{"compound": "AuNi2La3", "space_group": "P4/mmm", "system": "in the Y3Ni2Au lattice", "method": "HSE06", "calculated E_gap [eV]": 0.00}
{"compound": "Zn3CdS3Se", "space_group": "R3m", "system": "applied [0001]–[11-20] shear of +3%", "method": "PET-MAD-S 1.6 (machine-learned potential)", "lowest optical-branch frequency at the BZ center (negative for an imaginary mode) [cm^-1]": 39.52}